Calculated properties

Task: estimate the DFT-PBE result for ordered ZnS0.5Se0.5 in #156 (-4.5% biaxial strain in the (0001) plane).
Answer: lowest Γ-point phonon frequency excluding acoustic modes (imaginary reported as negative) 60.15 cm^-1

Q: What does DFT-PBEsol give for tetragonal NbRu (-0.5% uniaxial strain along [110])?
A: The lowest Γ-point phonon frequency excluding acoustic modes (imaginary reported as negative) is 137.6 cm^-1.

Q: What does DFT-PBE give for RuCu2 in Fm-3m?
A: The lowest Γ-point phonon frequency excluding acoustic modes (imaginary reported as negative) is 163.7 cm^-1.

Task: estimate the GFN1-xTB (tight binding) result for ordered Ge0.625Si0.375 in #156 (-2.4% uniaxial strain along [11-20]).
Answer: lowest Γ-point phonon frequency excluding acoustic modes (imaginary reported as negative) 46.47 cm^-1

Q: What does PET-OMat-S (machine-learned potential) give for CoNi2Pt in #166?
A: The lowest Γ-point phonon frequency excluding acoustic modes (imaginary reported as negative) is 73.89 cm^-1.

Q: What does MACE-MPA-0 (machine-learned potential) give for O6RbScTi2 in #121?
A: The lowest Γ-point phonon frequency excluding acoustic modes (imaginary reported as negative) is -219.6 cm^-1.

Q: What does PET-OMat-S (machine-learned potential) give for zinc-blende boron monophosphide (+1.5% uniaxial strain along [111])?
A: The lowest Γ-point phonon frequency excluding acoustic modes (imaginary reported as negative) is 780.2 cm^-1.

Q: What does DFT-r2SCAN give for In2NSb in P-4m2?
A: The lowest Γ-point phonon frequency excluding acoustic modes (imaginary reported as negative) is 59.16 cm^-1.

Task: estimate the DFT-PBEsol result for CsCl-type cobalt monosilicide (+3.6% biaxial strain in the (111) plane).
Answer: lowest Γ-point phonon frequency excluding acoustic modes (imaginary reported as negative) 195.7 cm^-1

Task: estimate the DFT-PBEsol result for NbPS4 in #82 (+1% biaxial strain in the (001) plane).
Answer: lowest Γ-point phonon frequency excluding acoustic modes (imaginary reported as negative) 97.59 cm^-1

Q: What does DFT-PBEsol give for LaO6RuSr2 in #148 (remark: not the ground state)?
A: The lowest Γ-point phonon frequency excluding acoustic modes (imaginary reported as negative) is 103.0 cm^-1.

Task: estimate the PET-OMat-S (machine-learned potential) result for FeMnNi in #156.
Answer: lowest Γ-point phonon frequency excluding acoustic modes (imaginary reported as negative) 122.8 cm^-1

Task: estimate the DFT-PBEsol result for YAl3Ga2N6 in P3m1 (-3.6% biaxial strain in the (0001) plane, other dimensions held).
Answer: lowest Γ-point phonon frequency excluding acoustic modes (imaginary reported as negative) 68.03 cm^-1

Task: estimate the PET-OMat-S (machine-learned potential) result for GeO6Si2 in #5 (+3% uniaxial strain along [100]).
Answer: lowest Γ-point phonon frequency excluding acoustic modes (imaginary reported as negative) 113.7 cm^-1

Task: estimate the DFT-PBEsol result for a sheet of Ga2TeSe.
Answer: lowest Γ-point phonon frequency excluding acoustic modes (imaginary reported as negative) 47.96 cm^-1

Q: What does DFT-PBE give for TiHfCN in P4/mmm (+2.25% biaxial strain in the (001) plane, other dimensions held)?
A: The lowest Γ-point phonon frequency excluding acoustic modes (imaginary reported as negative) is 205.3 cm^-1.